TASK gives Rb2H2Te (C2/c) a computed energy band gap of 5.4 eV.

HSE06 gives IrPdSi2 (Pmc21) a computed energy band gap of 0.0 eV.